Calculations on the gas-phase reaction SiH3Br → SiHBr + H2 with RPBE//PBE0-D3(BJ) (remark: the same calculation in ωB97M-V missed its lab check on main-group barriers) yield a single-step activation enthalpy at 298 K of 224.8 kJ mol⁻¹.
Calculations on a Ga atom (bonded to 4 O; 3.21 Å from the defect) at an O vacancy holding one H (charge -1; as H on metal; the missing O was bonded to 2 Ga and 1 Zn; nearest metals Ga at 2.0 Å, Ga at 2.2 Å, In at 2.6 Å, Zn at 2.6 Å and Ga at 3.3 Å) in a-InGaZnO4 at a low density of 5.24 g/cm³ with LAK on r²SCAN geometries (remark: such values missed their lab check; a learned potential made the glass; it may ionize in a larger cell; metals trap two of the electrons, and in HSE06 such forms are almost never as stable as charge +1) yield a nuclear quadrupole coupling constant C_Q of ⁷¹Ga of 21.2 MHz.
Calculations on a Ga atom (bonded to 5 O; 3.06 Å from the defect) at an O vacancy holding one H (charge +1; as H on metal; the missing O was bonded to 3 Ga; nearest metals Ga at 1.8 Å, Ga at 2.0 Å, Ga at 2.2 Å, Ga at 3.1 Å and Zn at 3.1 Å) in amorphous In-Ga-Zn oxide (In:Ga:Zn = 1:4:1) with r²SCAN (remark: not checked against measurements; a learned potential made the glass; without the cell's charged background, about 0.2 eV higher per unit of positive charge; with the core hole its sign may differ) yield an initial-state Ga 1s core-level shift (CLS) from the mean Ga binding energy in the defect-free film of 0.30 eV and an initial-state Ga 1s core-level shift (CLS) from the same atom's binding energy in the pristine structure of 0.07 eV.
Calculations on a Zn atom (bonded to 4 O; 3.25 Å from the defect) at an O vacancy holding two H (charge 0; as two H on metals; the missing O was bonded to 2 In and 2 Zn; nearest metals Zn at 1.9 Å, Zn at 2.3 Å, In at 2.4 Å, In at 2.6 Å and Zn at 2.7 Å) in amorphous indium-zinc oxide (1:3 In:Zn) with r²SCAN (remark: such values missed their lab check; a learned potential made the glass; includes a lasting rearrangement of the glass) yield an electric quadrupole interaction constant C_Q(⁶⁷Zn) of -15.6 MHz and an asymmetry ηQ of the quadrupole coupling tensor of 0.81.
Calculations on C on Si's site next to F on O's site in α-quartz SiO2 in P3221 (charge -1, C1 symmetry, local vibrational mode: the 2nd highest of 3, in a phonon gap) with r²SCAN (remark: its lab check passed, but had no case like this) yield a mode frequency (harmonic) of 937 cm⁻¹ and a harmonic frequency with ¹³C substituted for ¹²C at the defect C atom of 931 cm⁻¹.
With transition-state theory on ωB97M(2)//PBE0-D3(BJ), we obtain for the gas-phase reaction SiCl3(NEtMe) → SiHCl3 + MeN=CHMe (remark: not checked against measurements) a log10 of the high-pressure-limit unimolecular rate constant k∞ in s⁻¹ at 200 °C of -19.4, a log10 of the high-pressure-limit unimolecular rate constant k∞ in s⁻¹ at 300 °C of -13.7 and a log10 of the high-pressure-limit unimolecular rate constant k∞ in s⁻¹ at 400 °C of -9.7.
With RPBE//rev-vdW-DF2, we obtain for the cyclo[CH2CH2CH2CH2CH2CH2] surface species on rhodium (111) (remark: the same calculation in rev-vdW-DF2 missed its lab check) an energy of adsorption (negative = exothermic) of 0.38 eV and a formation energy with CH4(g) and H2(g) as reference states of 5.09 eV.
With r²SCAN+rVV10, we obtain for orthorhombic Pca2₁ HfO2 (ε_biax = -1%, (101) film, monodomain, axes: 1 long, 3 along P (P = 0 in fluorite)) (remark: not checked against measurements) an elastic stiffness C11 of 436 GPa, an elastic stiffness C22 of 418 GPa, an elastic stiffness C33 of 410 GPa, an elastic stiffness C23 of 139 GPa, an elastic stiffness C13 of 130 GPa and an elastic stiffness C12 of 176 GPa.
With r²SCAN ΔSCF on r²SCAN+rVV10 geometries, we obtain for a C atom (bonded to 3 H and C; one of 2 alike) of intact adsorbed iPrOH on bare Ru(0001) (coverage 0.99 per nm²) a BE(C 1s) relative to the Fermi edge with single-line experimental calibration of 284.65 eV.
With DD-PBE0 + transition-state theory with r²SCAN prefactors, we obtain for interstitial H in amorphous In-Ga-Zn oxide (In:Ga:Zn = 3:1:2) (168-atom sample no. 4) (remark: a learned potential made the glass; the activation energy is too high, to judge by measurements) a log10 of the defect diffusion coefficient in cm²/s for charge state +1 at 100 °C of -17.3, a log10 of the defect diffusion coefficient in cm²/s for charge state +1 at 200 °C of -13.9, a log10 of the defect diffusion coefficient in cm²/s for charge state +1 at 300 °C of -11.6 and a log10 of the defect diffusion coefficient in cm²/s for charge state +1 at 400 °C of -10.1.
Calculations on a Zn atom (bonded to 5 O; 2.64 Å from the defect) at interstitial H (charge +1; as a hydroxyl; nearest metals Ga at 2.4 Å, Zn at 2.5 Å, Zn at 2.6 Å, Ga at 2.8 Å and Zn at 3.1 Å) in amorphous gallium-zinc oxide (1:2 Ga:Zn) with LAK on r²SCAN geometries (remark: such values missed their lab check; a learned potential made the glass) yield an electric quadrupole interaction constant C_Q(⁶⁷Zn) of 35.7 MHz.
Calculations on Ni2LuSi2 in I4/mmm, No. 139 with RPBE (remark: not checked against measurements) yield an electron-phonon coupling constant λ of 0.387, an a-axis transport EPC constant of 0.428, a transport EPC constant λtr (c axis) of 0.432 and an ω_log of 19.1 meV.
With r²SCAN + transition-state theory, we obtain for hydrogen interstitial (H_i) in a-In-Ga-Zn-O with In:Ga:Zn = 5:1:3 (168-atom model no. 6) (remark: a learned potential made the glass; the activation energy is too high, to judge by measurements) a diffusion activation energy of the defect (charge state +1, 100–400 °C) of 1.27 eV and a base-10 logarithm of the diffusivity prefactor D0 in cm²/s in the +1 charge state, 100–400 °C of -1.2.
Calculations on the etch step (*Si)(*SiH)2SiH + HCl(g) → (*Si)(*SiH)SiHCl + *SiH2 (HCl breaking the Si-Si chain bond) on H-Si(110) surface with each top Si atom singly terminated (1.25 nm² surface cell) with RPBE//r²SCAN+rVV10 (remark: r2SCAN+rVV10 missed its lab check on barriers) yield a barrier height ΔE‡ above the adsorbed pre-reaction complex of 1.89 eV, a barrier height relative to the separated reactants of 1.93 eV, an Ea (reverse) of 1.22 eV and an effective barrier (largest energy rise from an earlier to a later state along the pathway) of 1.93 eV.
With r²SCAN, we obtain for the N_i–H_i complex in AlN (charge state -2) a q_Bader(N) for one atom 1.2 Å from the defect center of -1.61 e, a q_Bader(Al) for one atom 1.3 Å from the defect center of 2.40 e, a q_Bader(N) for one atom 1.6 Å from the defect center of -1.61 e, a q_Bader(Al) for one atom 2.0 Å from the defect center of 2.40 e, an Al Bader charge averaged over 2 atoms located 2.5 Å from the center of the defect of 2.42 e and a N Bader charge averaged over 2 atoms located 2.5 Å from the center of the defect of -2.39 e.
With HSE06 (partly with r²SCAN force constants) + T-matrix, we obtain for a Sn_Ga center in GaN (charge state +1) (remark: not checked against measurements; the defect's scattering is probably a little low; a weak resonance can come from the cell's size) a resonance frequency for phonon scattering of 3.9 THz.